Simulation summary

[MACE-MPA-0+D3(BJ) (machine-learned potential)] Hf2TiSe4S2 (C2/m): energy of formation = -1.41 eV per atom